IrCoSi2 [Pmn21] was studied in MACE-MPA-0 (machine-learned potential) (remark: doubtful: it relaxed to a cell whose proportions differ from the given one's by over 8%), where its formation energy from the elements equals -0.6 eV atom⁻¹.
Within EAM (force field), WMo6 [Fmmm] (+2.25% isotropic strain within the (001) plane) is found to have a volume of 16 A^3/atom.